- polar orthorhombic (Pca21) Hf<sub>0.5</sub>Zr<sub>0.5</sub>O<sub>2</sub> with Ta on 3.12% of the cation sites and N on 1.56% of the anion sites, 0 GPa, one Zr<sub>16</sub>Hf<sub>15</sub>TaO<sub>63</sub>N quasirandom supercell, spatially uniform +P to −P switching, cross-plane oxygen motion through Pbcm: HSE06 on r²SCAN+rVV10 geometries (remark: not checked against measurements) ferroelectric switching barrier 177.3 meV per formula unit
- O in place of one Rh atom in the top plane of the Rh(111) surface, O relaxes off the site: rev-vdW-DF2 O z-coordinate relative to the top atoms of the clean slab (positive towards vacuum) 1.13 Å, off-site displacement of O 2.02 Å, nearest-neighbor O–Rh distance 1.89 Å, Bader effective charge of O -0.69 e, maximum displacement of the host atoms 0.08 Å
- gas-phase dissociative electron attachment e⁻ + SiMeBr2 → SiBr2 + CH3⁻: r²SCAN-D4//ωB97X-D3(BJ) (remark: not checked against measurements) 0 K thermochemical threshold energy 2.25 eV
- PF3 adsorbed on Al-terminated RuAl(100) precovered with 7.4 Al per nm², 1.07 nm² cell: rev-vdW-DF2 (remark: this method missed its lab check on clean surfaces) binding energy to the surface (negative if bound) -0.63 eV